Compound & Space group & Method & Remark & Result \\
\hline
ilmenite-type ZnSnO$_3$ & - & SevenNet-l3i5 (machine-learned potential) & without LO-TO splitting & top zone-centre optical mode 588 cm-1 \\
Cs$_5$AuO$_2$Se & P4/mmm, no. 123 & r²SCAN & - & average volume per atom 38 A^3/atom \\
LiSrRhF$_6$ & P312, no. 149 & r²SCAN & - & density 4.155 g cm⁻³; mean nearest-neighbour (NN) spacing 2.037 Å; unit-cell edge length a 5.215 Å; cell parameter along the c axis 5.284 Å; ⟨d⟩ from the Li site to its 6 NNs 2.034 Å \\
BaF$_2$ & P$\bar{6}$2m, no. 189 & LDA & doubtful: it includes the strain energy of another functional's geometry & energy difference ΔE with respect to the fluorite structure 21.60 meV per atom \\